Simulation summary

calcium polonide [Fm3̄m] by the RPA on a second structure type (on r2SCAN's orbitals) -> RPA relative energy of the zinc-blende phase 297 meV/atom
PbPo [Fm-3m] by the RPA on a second structure type (on r2SCAN's orbitals) -> RPA relative energy of the zinc-blende phase 315 meV/atom
rock-salt LaSb [Fm-3m] by the RPA on a second structure type (on r2SCAN's orbitals) -> RPA relative energy of the zinc-blende phase 658 meV/atom, abs(ΔE_RPA) relative to the zincblende (ZB) phase 658 meV/atom